At the r2SCAN meta-GGA level, dizirconium silicide in Pnma, #62 shows a mean Bader charge (Zr) of 1.02 e and a mean Bader charge (Si) of -2.05 e.